Simulation summary

According to DFT (r2SCAN), Ba2FeN2 [C2/m] has a shortest Fe–N distance of 1.87 Å and a shortest Ba–N distance of 2.64 Å.
At the DFT (r2SCAN) level, Cu2Ag5 [I4/mmm] shows a plasma energy of 8.46 eV, a Fermi-surface rms average of v_F of 12.7 ×10⁵ m/s, a ρλ of 9.03 ×10⁻¹⁶ Ω m², a plasma frequency along the direction where it is lowest of 8.25 eV, a largest principal value of ω_p of 8.86 eV and a best-axis ρλ of 9.00 ×10⁻¹⁶ Ω m².
At the DFT (r2SCAN) level, Ba2PtSn3 [Pmm2] shows a λ_dip (reflectance) of 490 nm and a reflectance at the dip of 42 %.
According to DFT (r2SCAN), Pt12AgSb3 [P4/mmm] has a 5p orbital population per Sb atom (occupied states) of 3.0 and a band center ε_5p − E_F of occupied Sb states of -6.02 eV.